Calculated properties

PBEsol on HSE06 geometries run on 4H-SiC (P63mc, No. 186), complex of Al at the Si position and Cl at the C position (Al_Si–Cl_C), 4H polytype, charge -1, spin 1/2, on the hexagonal site of C and the quasi-cubic site of Si, about C1 symmetry, nucleus: C with 4 Si at 1.88 to 1.89 Å, 4.39 Å from the atom with the most spin, mean of 2 alike finished: ¹³C isotropic hyperfine parameter a_iso = 26.4 MHz, dipolar ¹³C hyperfine coupling constant T (A∥ = a_iso + 2T) = 1.18 MHz, local spin population from Voronoi analysis = 0.015 electrons
r²SCAN on HSE06 geometries run on C (Fd-3m, No. 227), substitutional Cd (Cd_C), charge -1, spin 1/2, about C3v symmetry, nucleus: C with 4 C at 1.54 to 1.57 Å, 4.7 Å from the atom with the most spin, mean of 3 alike (remark: in a test radical the isotropic part was over 25% off the all-electron value) finished: ¹³C isotropic hyperfine parameter a_iso = 5.49 MHz, dipolar ¹³C hyperfine coupling constant T (A∥ = a_iso + 2T) = 0.46 MHz